Simulation summary

Ni13Ga9 (C2/m, #12), r2SCAN structure, axes b < c < a / r²SCAN / ρλ (constant λ, from direction-averaged σ): 16.8 ×10⁻¹⁶ Ω m²
KHg (P-1), r2SCAN structure, axes a < b < c / r2SCAN+SOC / ρλ (constant λ, from direction-averaged σ): 50.6 ×10⁻¹⁶ Ω m²
La4MgIr (F-43m, #216), r2SCAN structure / HSE06 / product of bulk resistivity and electron mean free path, ρ₀λ, for constant mean free path: 40.3 ×10⁻¹⁶ Ω m²
hcp Hf (P63/mmc), r2SCAN structure / r²SCAN / a-axis ρ₀λ figure of merit in the constant-mean-free-path approximation: 15.1 ×10⁻¹⁶ Ω m² / ρλ along the c axis at constant λ: 12.3 ×10⁻¹⁶ Ω m² / ρλ (constant λ, from direction-averaged σ): 14.0 ×10⁻¹⁶ Ω m²
MoCoB (Pnma, #62), r2SCAN structure, axes b < a < c / PBEsol / a-axis ρ₀λ figure of merit in the constant-mean-free-path approximation: 38.2 ×10⁻¹⁶ Ω m² / product of bulk resistivity and electron mean free path for current along b, with constant mean free path: 25.7 ×10⁻¹⁶ Ω m² / ρλ along the c axis at constant λ: 42.1 ×10⁻¹⁶ Ω m² / ρλ (constant λ, from direction-averaged σ): 33.7 ×10⁻¹⁶ Ω m²
Chevrel phase CdMo6Se8, r2SCAN structure / HSE06 / a-axis ρ₀λ figure of merit in the constant-mean-free-path approximation: 58.9 ×10⁻¹⁶ Ω m² / ρλ along the c axis at constant λ: 56.3 ×10⁻¹⁶ Ω m² / ρλ (constant λ, from direction-averaged σ): 58.0 ×10⁻¹⁶ Ω m²
Cu5Sn2Te7 (C2, #5), r2SCAN structure, axes b < c < a / r2SCAN+SOC (remark: without dispersion, so weakly bound layers or chains may lie too far apart) / ρλ (constant λ, from direction-averaged σ): 50.0 ×10⁻¹⁶ Ω m²
HfSb (P213), r2SCAN structure / r2SCAN+SOC / product of bulk resistivity and electron mean free path, ρ₀λ, for constant mean free path: 19.2 ×10⁻¹⁶ Ω m²
CaSn (Cmcm, #63), r2SCAN structure, axes c < a < b / r2SCAN+SOC / a-axis ρ₀λ figure of merit in the constant-mean-free-path approximation: 30.8 ×10⁻¹⁶ Ω m² / product of bulk resistivity and electron mean free path for current along b, with constant mean free path: 46.8 ×10⁻¹⁶ Ω m² / ρλ along the c axis at constant λ: 25.0 ×10⁻¹⁶ Ω m² / ρλ (constant λ, from direction-averaged σ): 32.0 ×10⁻¹⁶ Ω m²
CaSi2 (I41/amd), r2SCAN structure / LAK / a-axis ρ₀λ figure of merit in the constant-mean-free-path approximation: 18.6 ×10⁻¹⁶ Ω m² / ρλ along the c axis at constant λ: 33.7 ×10⁻¹⁶ Ω m² / ρλ (constant λ, from direction-averaged σ): 21.9 ×10⁻¹⁶ Ω m²
Pd5Bi2 (C2/m, #12), r2SCAN structure, axes b < c < a / HSE06 / ρλ (constant λ, from direction-averaged σ): 18.2 ×10⁻¹⁶ Ω m²
D024 TiPt3, r2SCAN structure / HSE06 / a-axis ρ₀λ figure of merit in the constant-mean-free-path approximation: 193 ×10⁻¹⁶ Ω m² / ρλ along the c axis at constant λ: 63.6 ×10⁻¹⁶ Ω m² / ρλ (constant λ, from direction-averaged σ): 115 ×10⁻¹⁶ Ω m²
MnP-type zirconium monotelluride, r2SCAN structure, axes b < c < a / r²SCAN / a-axis ρ₀λ figure of merit in the constant-mean-free-path approximation: 40.4 ×10⁻¹⁶ Ω m² / product of bulk resistivity and electron mean free path for current along b, with constant mean free path: 33.4 ×10⁻¹⁶ Ω m² / ρλ along the c axis at constant λ: 57.3 ×10⁻¹⁶ Ω m² / ρλ (constant λ, from direction-averaged σ): 41.6 ×10⁻¹⁶ Ω m²
filled skutterudite LaOs4P12 (Im-3, #204), r2SCAN structure / r2SCAN+SOC / product of bulk resistivity and electron mean free path, ρ₀λ, for constant mean free path: 41.9 ×10⁻¹⁶ Ω m²
TaNiP2 (Pnma, #62), r2SCAN structure, axes b < a < c / HSE06 / a-axis ρ₀λ figure of merit in the constant-mean-free-path approximation: 20.6 ×10⁻¹⁶ Ω m² / product of bulk resistivity and electron mean free path for current along b, with constant mean free path: 24.5 ×10⁻¹⁶ Ω m² / ρλ along the c axis at constant λ: 34.5 ×10⁻¹⁶ Ω m² / ρλ (constant λ, from direction-averaged σ): 25.3 ×10⁻¹⁶ Ω m²
osmium disilicide (OsSi2) (C2/m, #12), r2SCAN structure, axes b < c < a / PBEsol (remark: it has a gap, or nearly one, in some functional, so may be no metal) / ρλ (constant λ, from direction-averaged σ): 68.1 ×10⁻¹⁶ Ω m²